Calculated properties

1. SnPd2Ti, (100) film, ~8 Å thick ({110} of the parent tetragonal lattice): HISS workfunction 4.41 eV
2. CoFe7 (100) surface in I4/mmm, film thickness 7.9 Å: PBEsol workfunction 4.95 eV
3. AlAu2Ti5 (100) surface in I4/mmm, film thickness 6.0 Å: PBEsol workfunction 4.12 eV
4. RuNbGe (11-20) surface in P-6m2, film thickness 6.4 Å: HSE12 workfunction 4.46 eV